Calculated properties

r2SCAN meta-GGA gives the (100) surface of ZrMoO5 in C2/c a surface energy γ of 0.49 J/m^2. r2SCAN+rVV10 predicts that the iron chromium telluride FeCrTe5 in Pnnm, No. 58 has a formation enthalpy of -0.16 eV atom⁻¹. r2SCAN+rVV10 gives Fe3CoRh2 intermetallic in P-3m1, No. 164 a V/N of 12.7 Å3/atom. r2SCAN+rVV10 predicts that zinc-blende indium bismuthide has a D_calc of 7.10 g/cm3, a decomposition energy ΔEd (compound minus competing phases) of -39 meV atom⁻¹, an energy of cohesion of 2.64 eV atom⁻¹ and a total DOS at the Fermi energy of 0.02 per eV per atom. r2SCAN meta-GGA gives NaZnBi in P4/nmm a magnetic moment of 0.00 μB per atom. r2SCAN meta-GGA predicts that Ag3Mn(NO3)F6 in P1 has a formation enthalpy of -1.44 eV atom⁻¹. r2SCAN meta-GGA gives the cesium beryllium vanadium sulfide CsBeVS3 in P21/m, No. 11 a V/N of 23.0 Å3/atom. r2SCAN meta-GGA gives the barium nickel aluminum nitride Ba2NiAlN3 in C2/m, No. 12 a V/N of 17.3 Å3/atom. r2SCAN+rVV10 gives the cadmium zinc tin antimonide CdZnSn2Sb4 in I-42m, No. 121 a formation enthalpy of -0.06 eV atom⁻¹. r2SCAN meta-GGA gives NbCrC2 in R-3m a V/N of 10.2 Å3/atom. r2SCAN meta-GGA predicts that AlAs2BaMnNi2 in I4/mmm, No. 139 has a V/N of 18.7 Å3/atom. r2SCAN+D4 gives the copper chromium fluoride CuCrF8 in I4/m, No. 87 (remark: the magnetic order is undecided) a magnetic moment of 0.10 μB per atom.